At the r2SCAN with a full core hole level, the O atom (of those within 4 Å) whose 1s level changes most at an O vacancy (charge +2) in a-InGaZnO (In:Ga:Zn = 2:1:1) (remark: such values missed their lab check; a learned potential made the glass; some sites aren't minima in HSE06; some sites include a lasting rearrangement of the glass) shows a ⟨E_onset⟩ of O K-edge XAS over the 3 sites bound to 2 In and 2 Zn (σ = 0.25 Mb, 1 eV smearing, energy scale set by the measured ZnO peak) of 531.19 eV, a ⟨E_onset⟩ of O K-edge XAS over the 3 sites bound to 3 In and 1 Ga (σ = 0.25 Mb, 1 eV smearing, energy scale set by the measured ZnO peak) of 531.44 eV, an arithmetic mean of the oxygen K-edge onsets of the 6 sites with bonds to 1 indium, 1 gallium and 1 zinc atoms (defined at 0.25 Mb, 1 eV spectral broadening, energy axis calibrated with the measured ZnO peak) of 531.69 eV, a centroid of the O K-edge X-ray absorption spectrum between 528 and 548 eV, broadened by 1 eV, aligned to the experimental peak of ZnO and averaged over 34 sites of 538.49 eV, an O K-edge XANES centroid energy (min. of 34 sites, range 528–548 eV, broadening 1 eV, calibrated to the expt. ZnO peak) of 537.96 eV and a centroid energy Ec of the O K-edge X-ray absorption spectrum (integration window 528–548 eV, 1 eV broadening, measured ZnO peak as energy calibrant, largest value for 34 sites) of 539.03 eV.

According to LAK with a full core hole on r2SCAN geometries, an O atom (neighbours Zn at 1.97 Å (which has 4 O), In at 2.07 Å (5 O), Zn at 2.10 Å (5 O), Zn at 2.41 Å (4 O); 2.37 Å from the defect) at an O vacancy (charge +2; the missing O was bonded to 2 In and 2 Zn; nearest metals Zn at 2.3 Å, Zn at 2.3 Å, In at 2.7 Å, In at 3.0 Å and Zn at 3.0 Å) in amorphous In-Zn oxide (In:Zn = 1:2) (1 eV broadening, energy scale calibrated to ZnO's measured peak) (remark: such values missed their lab check; a learned potential made the glass) has a photon energy at which the O K-edge absorption cross section first reaches 0.25 Mb of 531.16 eV, an O K-edge XAS centroid (528–548 eV) of 538.18 eV, a position of the 1st of 4 absorption peaks at the O K edge of 532.9 eV, an O K-edge XAS peak position (peak 2 of 4) of 537.9 eV, a position of the 3rd of 4 oxygen K-edge X-ray absorption peaks of 541.2 eV and an O K-edge XANES peak energy (peak 4 of 4) of 545.8 eV.

According to LAK with a full core hole on r2SCAN geometries, an O atom (neighbours Zn at 1.96 Å (which has 4 O), Ga at 2.03 Å (5 O), In at 2.11 Å (6 O), In at 2.33 Å (6 O)) in amorphous In-Ga-Zn oxide (In:Ga:Zn = 2:3:1) (defect-free, quenched sample 6, 1 eV broadening, energy scale calibrated to ZnO's measured peak) (remark: such values missed their lab check; a learned potential made the glass) has a photon energy at which the O K-edge absorption cross section first reaches 0.25 Mb of 531.93 eV, an O K-edge XAS centroid (528–548 eV) of 538.49 eV, a position of the 1st of 3 absorption peaks at the O K edge of 533.7 eV, an O K-edge XAS peak position (peak 2 of 3) of 536.4 eV and a position of the 3rd of 3 oxygen K-edge X-ray absorption peaks of 544.5 eV.

At the r2SCAN with a full core hole level, an O atom (neighbours In at 2.12 Å (which has 5 O), In at 2.21 Å (5 O), In at 2.21 Å (6 O), In at 2.23 Å (6 O); 2.67 Å from the defect) at an O vacancy (charge 0; the missing O was bonded to 4 In; nearest metals In at 1.8 Å, In at 2.0 Å, In at 2.4 Å, In at 2.6 Å and In at 3.3 Å) in amorphous In-Ga-O with In:Ga = 3:1 (broadened by 1 eV, energy scale aligned to the experimental peak of ZnO) (remark: such values missed their lab check; a learned potential made the glass; it may ionize in a larger cell) shows a photon energy at which the O K-edge absorption cross section first reaches 0.25 Mb of 531.51 eV, an O K-edge XAS centroid (528–548 eV) of 538.34 eV, a position of the 1st of 2 absorption peaks at the O K edge of 533.5 eV and an O K-edge XAS peak position (peak 2 of 2) of 538.3 eV.

At the r2SCAN with half a core hole level, an O atom (neighbours Ga at 1.92 Å (which has 4 O), Zn at 2.16 Å (4 O), In at 2.16 Å (6 O), In at 2.23 Å (5 O); 1.53 Å from the defect) at an O vacancy (charge +2; the missing O was bonded to 1 In and 2 Ga; nearest metals Ga at 2.0 Å, In at 2.1 Å, In at 2.8 Å, Ga at 3.0 Å and Ga at 3.1 Å) in a-InGaZnO₄ obtained at a quenching rate of 270 K ps⁻¹ (broadened by 1 eV, energy scale aligned to the experimental peak of ZnO) (remark: such values missed their lab check; a learned potential made the glass) shows a photon energy at which the O K-edge absorption cross section first reaches 0.25 Mb of 532.13 eV, an O K-edge XAS centroid (528–548 eV) of 538.27 eV, a position of the 1st of 2 absorption peaks at the O K edge of 534.4 eV and an O K-edge XAS peak position (peak 2 of 2) of 538.1 eV.

According to r2SCAN with half a core hole, an O atom (neighbours In at 2.12 Å (which has 6 O), In at 2.15 Å (6 O), In at 2.21 Å (6 O)) in amorphous In₂O₃ (a-In₂O₃) (quenched sample no. 5, free of defects, convolved with a 1 eV broadening function, energies calibrated on the observed peak of ZnO) (remark: such values missed their lab check; a learned potential made the glass) has a photon energy at which the O K-edge absorption cross section first reaches 0.25 Mb of 531.21 eV, an O K-edge XAS centroid (528–548 eV) of 537.91 eV, a position of the 1st of 2 absorption peaks at the O K edge of 533.4 eV and an O K-edge XAS peak position (peak 2 of 2) of 537.8 eV.

According to r2SCAN with half a core hole, an O atom (neighbours In at 2.07 Å (which has 5 O), In at 2.12 Å (5 O), In at 2.16 Å (5 O)) in amorphous In-Zn-O with In:Zn = 2:1 (quenched sample no. 7, free of defects, convolved with a 1 eV broadening function, energies calibrated on the observed peak of ZnO) (remark: such values missed their lab check; a learned potential made the glass) has a photon energy at which the O K-edge absorption cross section first reaches 0.25 Mb of 531.25 eV, an O K-edge XAS centroid (528–548 eV) of 538.07 eV, a position of the 1st of 5 absorption peaks at the O K edge of 533.1 eV, an O K-edge XAS peak position (peak 2 of 5) of 535.4 eV, a position of the 3rd of 5 oxygen K-edge X-ray absorption peaks of 537.2 eV and an O K-edge XANES peak energy (peak 4 of 5) of 539.9 eV.

According to LAK with a full core hole on r2SCAN geometries, an O atom (neighbours Ga at 1.90 Å (which has 4 O), Zn at 1.94 Å (4 O), Ga at 2.06 Å (5 O), In at 2.41 Å (5 O)) in amorphous In-Ga-Zn oxide (In:Ga:Zn = 1:1:2) (defect-free, quenched sample 8, 1 eV broadening, energy scale calibrated to ZnO's measured peak) (remark: such values missed their lab check; a learned potential made the glass) has a photon energy at which the O K-edge absorption cross section first reaches 0.25 Mb of 532.40 eV, an O K-edge XAS centroid (528–548 eV) of 538.40 eV, a position of the 1st of 3 absorption peaks at the O K edge of 535.6 eV, an O K-edge XAS peak position (peak 2 of 3) of 537.9 eV and a position of the 3rd of 3 oxygen K-edge X-ray absorption peaks of 545.4 eV.

According to r2SCAN with a full core hole, an O atom (of a hydroxyl; neighbours Ga at 1.84 Å (which has 4 O), Zn at 2.08 Å (4 O); H at 0.981 Å; 0.98 Å from the defect) at interstitial H (charge +1; as a hydroxyl; nearest metals Ga at 2.4 Å, Zn at 2.5 Å, Ga at 3.0 Å, Ga at 3.1 Å and Ga at 3.2 Å) in amorphous Ga-Zn-O with Ga:Zn = 5:1 (broadened by 1 eV, energy scale aligned to the experimental peak of ZnO) (remark: such values missed their lab check; a learned potential made the glass) has a photon energy at which the O K-edge absorption cross section first reaches 0.25 Mb of 533.95 eV, an O K-edge XAS centroid (528–548 eV) of 539.16 eV, a position of the 1st of 2 absorption peaks at the O K edge of 537.7 eV and an O K-edge XAS peak position (peak 2 of 2) of 542.6 eV.

According to r2SCAN with a full core hole, an O atom (of a hydroxyl; neighbours Ga at 1.96 Å (which has 5 O), Ga at 2.28 Å (5 O), In at 2.28 Å (6 O); H at 0.990 Å; 0.99 Å from the defect) at interstitial H (charge +1; as a hydroxyl; nearest metals Ga at 2.4 Å, In at 2.6 Å, Ga at 2.7 Å, In at 2.7 Å and Ga at 2.8 Å) in amorphous In-Ga-O with In:Ga = 2:1 (broadened by 1 eV, energy scale aligned to the experimental peak of ZnO) (remark: such values missed their lab check; a learned potential made the glass) has a photon energy at which the O K-edge absorption cross section first reaches 0.25 Mb of 534.15 eV, an O K-edge XAS centroid (528–548 eV) of 539.35 eV, a position of the 1st of 3 absorption peaks at the O K edge of 535.8 eV, an O K-edge XAS peak position (peak 2 of 3) of 537.5 eV and a position of the 3rd of 3 oxygen K-edge X-ray absorption peaks of 539.1 eV.

At the LAK with a full core hole on r2SCAN geometries level, an O atom (neighbours Ga at 1.81 Å (which has 4 O), Zn at 1.91 Å (4 O), Zn at 2.01 Å (4 O)) in amorphous Ga-Zn-O with Ga:Zn = 1:5 (quenched sample no. 2, free of defects, convolved with a 1 eV broadening function, energies calibrated on the observed peak of ZnO) (remark: such values missed their lab check; a learned potential made the glass) shows a photon energy at which the O K-edge absorption cross section first reaches 0.25 Mb of 531.98 eV, an O K-edge XAS centroid (528–548 eV) of 538.35 eV, a position of the 1st of 2 absorption peaks at the O K edge of 536.0 eV and an O K-edge XAS peak position (peak 2 of 2) of 545.4 eV.

According to r2SCAN with half a core hole, an O atom (of a hydroxyl; neighbours Ga at 1.96 Å (which has 5 O), In at 2.15 Å (6 O); H at 0.995 Å; 1.0 Å from the defect) at interstitial H (charge +1; as a hydroxyl; nearest metals Ga at 2.4 Å, Ga at 2.5 Å, In at 2.5 Å, Ga at 2.8 Å and Ga at 2.9 Å) in amorphous In-Ga oxide (In:Ga = 1:5) (1 eV broadening, energy scale calibrated to ZnO's measured peak) (remark: such values missed their lab check; a learned potential made the glass) has a photon energy at which the O K-edge absorption cross section first reaches 0.25 Mb of 533.90 eV, an O K-edge XAS centroid (528–548 eV) of 540.48 eV, a position of the 1st of 2 absorption peaks at the O K edge of 535.7 eV and an O K-edge XAS peak position (peak 2 of 2) of 540.7 eV.

According to r2SCAN with a full core hole, an O atom (neighbours Ga at 1.84 Å (which has 4 O), Ga at 1.96 Å (5 O), In at 2.11 Å (5 O)) in a-InGaZnO (In:Ga:Zn = 1:4:1) (quenched sample no. 3, free of defects, convolved with a 1 eV broadening function, energies calibrated on the observed peak of ZnO) (remark: such values missed their lab check; a learned potential made the glass) has a photon energy at which the O K-edge absorption cross section first reaches 0.25 Mb of 532.25 eV, an O K-edge XAS centroid (528–548 eV) of 538.66 eV, a position of the 1st of 3 absorption peaks at the O K edge of 533.9 eV, an O K-edge XAS peak position (peak 2 of 3) of 536.0 eV and a position of the 3rd of 3 oxygen K-edge X-ray absorption peaks of 538.7 eV.

At the LAK with a full core hole on r2SCAN geometries level, an O atom (neighbours Ga at 1.85 Å (which has 5 O), Zn at 1.93 Å (4 O), Ga at 1.96 Å (5 O)) in a-InGaZnO (In:Ga:Zn = 1:3:6) (quenched sample no. 5, free of defects, convolved with a 1 eV broadening function, energies calibrated on the observed peak of ZnO) (remark: such values missed their lab check; a learned potential made the glass) shows a photon energy at which the O K-edge absorption cross section first reaches 0.25 Mb of 531.89 eV, an O K-edge XAS centroid (528–548 eV) of 539.06 eV, a position of the 1st of 4 absorption peaks at the O K edge of 533.4 eV, an O K-edge XAS peak position (peak 2 of 4) of 535.0 eV, a position of the 3rd of 4 oxygen K-edge X-ray absorption peaks of 542.1 eV and an O K-edge XANES peak energy (peak 4 of 4) of 547.3 eV.

According to r2SCAN with half a core hole, an O atom (neighbours Ga at 1.85 Å (which has 4 O), In at 2.16 Å (6 O), Ga at 2.19 Å (5 O), In at 2.42 Å (6 O)) in a-InGaZnO (In:Ga:Zn = 3:2:1) (quenched sample no. 6, free of defects, convolved with a 1 eV broadening function, energies calibrated on the observed peak of ZnO) (remark: such values missed their lab check; a learned potential made the glass) has a photon energy at which the O K-edge absorption cross section first reaches 0.25 Mb of 531.95 eV, an O K-edge XAS centroid (528–548 eV) of 538.66 eV, a position of the 1st of 2 absorption peaks at the O K edge of 533.8 eV and an O K-edge XAS peak position (peak 2 of 2) of 539.2 eV.

At the r2SCAN with a full core hole level, an O atom (neighbours In at 2.03 Å (which has 5 O), In at 2.12 Å (5 O), In at 2.17 Å (5 O); 2.7 Å from the defect) at an O vacancy (charge 0; the missing O was bonded to 3 In; nearest metals In at 1.7 Å, In at 2.1 Å, In at 2.5 Å, In at 3.1 Å and In at 3.1 Å) in amorphous In-Ga-Zn oxide (In:Ga:Zn = 4:1:1) (1 eV broadening, energy scale calibrated to ZnO's measured peak) (remark: such values missed their lab check; a learned potential made the glass; it may ionize in a larger cell) shows a photon energy at which the O K-edge absorption cross section first reaches 0.25 Mb of 530.91 eV, an O K-edge XAS centroid (528–548 eV) of 538.35 eV, a position of the 1st of 4 absorption peaks at the O K edge of 532.6 eV, an O K-edge XAS peak position (peak 2 of 4) of 536.0 eV, a position of the 3rd of 4 oxygen K-edge X-ray absorption peaks of 538.0 eV and an O K-edge XANES peak energy (peak 4 of 4) of 545.6 eV.